Calculated properties

| Formula | Space group | Case | Method | Remark | Result |
|---|---|---|---|---|---|
| reaction Ti(N(CH3)2)3(NH3)(Cp)* → Ti(N(CH3)2)3(NH2)(Cp)* + H* on N/Ti-terminated TiN(100) | - | - | rev-vdW-DF2 | this method puts whole depositions too far uphill | reaction energy (each species adsorbed separately) 0.40 eV |
| clean Co(0001) | - | ordered monolayer of the sulfonic acid C4H10O3S (R-SO3H → RSO3* + ½ H2, R = butyl), grafting density 4.76 molecules/nm², 1 per simulation cell | rev-vdW-DF2 | not checked against measurements | reaction energy per molecule (from the uncoated surface and the gas, negative if favourable) -1.58 eV; reaction energy per area (from the uncoated surface and the gas, negative if favourable) -7.5 eV/nm²; work function of the uncoated surface 5.23 eV |
| missing gallium atom with added H near the interface of amorphous Al2O3 on amorphous InGaZnO4 | - | 2.2 Å from interface 1 on the amorphous InGaZnO4 side | r²SCAN | one site in one model; shallow levels aren't counted; the passivant doesn't stay bonded at the defect; includes a wider rearrangement of the stack; its depth differs with its charge | stable charge with the Fermi level at the VBM of amorphous InGaZnO4 4 e; stable charge with the Fermi level at the CBM of amorphous InGaZnO4 -2 e |
| surface-bound TiBr4 on aluminum-terminated Al3Ti(110) | - | - | rev-vdW-DF2 | this method missed its lab check on binding energies; the program warned about an electronic state | harmonic free energy of adsorption at 10 Pa (200 °C) -0.94 eV; harmonic free energy of adsorption at 10 Pa (300 °C) -0.67 eV; harmonic free energy of adsorption at 10 Pa (400 °C) -0.40 eV |
| gas-phase reaction Ni(EtCp)2 → Ni(EtCp)(CH3) + cyclo[C(CH2)CHCHCHCH] | - | - | PBE0-D3(BJ) | the same calculation in ωB97M-V missed its lab check on main-group barriers; a bond opens before this saddle, over an unknown barrier | activation enthalpy at 298 K (one step) 270.0 kJ/mol; activation entropy at 298 K and 1 bar (one step) 5 J/(mol K) |
| hexagonal lanthana | - | defect pair of an Al-on-La substitution and a H interstitial defect, ground-state structure at each charge state q | DD-r2SCAN | not checked against measurements | lowest principal value of the elastic dipole (positive if it expands the crystal) (charge +1, Fermi level at the valence band top) -10.6 eV; middle principal value of the elastic dipole (positive if it expands the crystal) (charge +1, Fermi level at the valence band top) -8.1 eV; highest principal value of the elastic dipole (positive if it expands the crystal) (charge +1, Fermi level at the valence band top) 3.5 eV |
| dissociative ionization of gas-phase CH3CHF2 by electron impact to give CH3CHF⁺ + F + 2e⁻ | - | parent molecule: 1,1-difluoroethane | ωB97M-V//ωB97X-D3(BJ) | - | thermochemical threshold energy at 0 K 12.95 eV |
| amorphous Al2O3 with 7.2 OH/nm² | - | reaction OH* + EtOH → OEt* + H2O (EtOH = ethanol), 1.11 nm² surface unit cell | ωB97M-V//r2SCAN+rVV10 | r2SCAN+rVV10 missed its lab check on barriers; one patch of a glass that a learned potential made; the slab has a lower form | activation barrier (from the adsorbed state) 1.06 eV; transition-state energy (relative to the separated reactants) -0.13 eV |
| zero-bias MIM junction of FE Hf0.5Zr0.5O2(001) (Pca2_1) with Mo(110) on both sides | - | 8 cation planes thick, ordered alloy, bcc Mo strained to fit the film, abrupt single-domain model, polarization counted from cubic fluorite, with Ta in place of all the outermost cations and 1/2 O added for each outermost cation at its top interface, polarized away from the top interface | RPBE on r2SCAN+rVV10 geometries | the same calculation in HSE06 missed its lab check | electron barrier (interface that the polarization points away from) 1.80 eV; electron barrier (interface that the polarization points toward) 1.30 eV; hole barrier (interface that the polarization points away from) 2.37 eV; hole barrier (interface that the polarization points toward) 2.87 eV |
| m-HfO2 (011) slab in vacuum (P21/c, 8 cation layers) | - | double-sided NH3 adsorption, 1 per side per 37 Å² cell | r2SCAN+rVV10 | not checked against measurements | mean bond length of NH2 bound to 2 cations (at the surface) 2.28 Å; mean Bader charge of NH2 bound to 2 cations (at the surface) -0.59 e; mean bond length of O bound to 3 cations (at the surface) 2.10 Å; mean Bader charge of O bound to 3 cations (at the surface) -1.31 e; mean bond length of OH bound to 1 cation (at the surface) 1.95 Å; mean Bader charge of OH bound to 1 cation (at the surface) -0.66 e |
| SrCu2Si2 | I4/mmm | - | TASK | not checked against measurements | product ρλ of resistivity and mean free path (constant mean free path, along a) 13.8 ×10⁻¹⁶ Ω m²; product ρλ of resistivity and mean free path (constant mean free path, along c) 10.5 ×10⁻¹⁶ Ω m²; product ρλ of resistivity and mean free path (constant mean free path, averaged over directions) 12.5 ×10⁻¹⁶ Ω m² |
| (101)-oriented α-cristobalite SiO2 with 4.9 × 10¹⁴ surface NH2 groups/cm² | - | C atom (in C9H24HfN3; bonded to 3 H and N; one of 3 alike) of the adsorbed product of the step N-H* + Hf(NEtMe)4 → N-Hf(NEtMe)3* + HNEtMe, at a coverage of 0.61/nm² | r2SCAN ΔSCF on r2SCAN+rVV10 geometries | not checked against measurements; one of several forms of this termination; the surface is metastable, as it has a lower form; the product may have lower forms | core-level C 1s binding-energy shift (relative to C bonded to 3 H and N in gaseous Hf(NEtMe)4) -0.99 eV; initial-state part of the C 1s shift (relative to C bonded to 3 H and N in gaseous Hf(NEtMe)4) -0.57 eV; final-state (screening) part of the C 1s shift (relative to C bonded to 3 H and N in gaseous Hf(NEtMe)4) -0.42 eV |
| (01-12)-oriented InF3 surface | - | ligand transfer F* + Hacac → acac* + HF, which hands acac to a top In atom (originally bonded to 6 F), surface unit cell of 1.17 nm² | transition-state theory on r2SCAN+rVV10 | this method missed its lab check on barriers; the barrier may be largely the molecule's release from another site; the products lie above the transition state | log10 of the rate constant of crossing the barrier in s⁻¹ (from the adsorbed state, 150 °C) 5.0; log10 of the rate constant of crossing the barrier in s⁻¹ (from the adsorbed state, 250 °C) 6.6; log10 of the rate constant of crossing the barrier in s⁻¹ (from the adsorbed state, 350 °C) 7.7 |
| amorphous In-Ga-Zn oxide (In:Ga:Zn = 2:1:1) | - | In atom (neighbours O at 2.08, 2.12, 2.12, 2.18 and 2.26 Å; nearest metal In at 3.17 Å; 6.64 Å from the defect) at an O vacancy holding one H (charge 0; as H on metal; the missing O was bonded to 3 In and 1 Ga; nearest metals In at 1.8 Å, In at 2.4 Å, Ga at 2.5 Å, In at 3.5 Å and In at 3.6 Å) | LAK on r2SCAN geometries | a learned potential made the glass; this form is never the stable one in HSE06 | net s spin on the atom (in its PAW sphere) 0.004 electrons; net p spin on the atom (in its PAW sphere) 0.002 electrons; net d spin on the atom (in its PAW sphere) 0.001 electrons |
| zincblende indium phosphide | F-43m | P on the In site, ground-state structure at each charge state q | DD-r2SCAN | - | lowest principal value of the elastic dipole (positive if it expands the crystal) (charge 0) -8.3 eV; middle principal value of the elastic dipole (positive if it expands the crystal) (charge 0) -8.3 eV; highest principal value of the elastic dipole (positive if it expands the crystal) (charge 0) 1.3 eV |
| O-vacancy defect near the interface between Si4O5N2 and Si(001) | - | 4.7 Å into the a-Si4O5N2 layer from interface 1, bonded to 2 Si, EF at EV(Si), reference: O2 molecules | r²SCAN | one site in one model; the defect moves or rebonds away from this site; probably a metastable form; not converged with the cell's size; not checked against measurements | formation energy (charge +2) 6.98 eV |